Simulation summary

With HSE06 on r2SCAN geometries, we obtain for an O atom (bonded to 2 In and 1 Ga at 1.79 to 2.19 Å) in amorphous phase of InGaZnO4 (3 K/ps quench) (defect-free, quenched sample 7) (remark: such values missed their lab check; a learned potential made the glass) a NQCC C_Q for ¹⁷O of 5.07 MHz.